Q: What does LDA give for InSc2Y2N5(100) (C2/m) (14.1-Å-thick slab)?
A: The average nearest-neighbor distance ⟨d_NN⟩ is 2.176 Å, the slab thickness between the outermost nuclei is 12.82 Å and the shortest interatomic contact is 1.988 Å.

Task: estimate the PBE result for Cd2MgTe3(11-20) (P3m1) (7.0-Å-thick slab).
Answer: IP 5.42 eV